We ran GGA-PBEsol on trigonal Ba2TiMnSe6 (P-3m1, no. 164) (remark: not the ground state) and found that its average DOS within approximately ±0.2 eV of the Fermi level is 0.344 states/eV per atom, its spin polarization near EF is -7.12 %, its elastic stiffness coefficient c11 is 72.58 GPa, its elastic stiffness coefficient c12 is 35.43 GPa, its elastic stiffness coefficient c13 is 23.62 GPa and its elastic stiffness coefficient c33 is 88.41 GPa. We ran r²SCAN on the (001) surface of tetragonal Ti8In (I4/mmm, no. 139) (thickness t = 3.9 Å) and found that its average DOS within approximately ±0.2 eV of the Fermi level is 0.978 states/eV per atom.